Calculated properties

Crystal, Theory, Energy from the start [eV]
"SiC: 4H-SiC with 2 N and 1 H added, and 3 C removed, in charge state +1, structure 554d36", r2SCAN, -2.65
"Si: silicon with 2 Si and 1 Sn added, structure 3508f2", PBEsol, 0.11
"Cu: the Cu(111) surface with 1 O and 1 Si added, structure 8baf5b", PBEsol, 1.36
"ZrO2: monoclinic ZrO2 with 1 C and 1 Y added, and 1 Zr removed, in charge state −1, structure 1e742b", PBEsol, -0.48
"GaAs: GaAs with 1 B and 2 H added, and 1 Ga removed, in charge state −2, structure 2eb997", PBEsol, -0.26
"GaN: the GaN(10−10) surface with 1 B and 2 O added, and 1 N removed, structure 12f1bf", PBEsol, -0.56
"In2O3: In2O3 with 1 N, 2 O and 1 H added, structure 47ab47", PBEsol, -0.85
"Al2O3: α-Al2O3 with 1 C and 2 H added, structure 7e07cb", PBEsol, -0.03
"HfO2: monoclinic HfO2 with 1 O and 4 H added, in charge state +2, structure 4fa5c3", PBEsol, 0.50
"SiO2: α-quartz with 2 N and 1 O added, structure 1d3eb5", PBEsol, -9.54
"MoS2: monolayer MoS2 with 3 H added and 1 S removed, structure 6ec1e9", PBEsol, -0.93
"Ge: germanium with 1 B, 1 C and 1 H added, and 2 Ge removed, structure 9ea02a", PBEsol, 1.13
"InP: InP with 3 P removed, in charge state +1, structure 0c8445", PBEsol, 0.22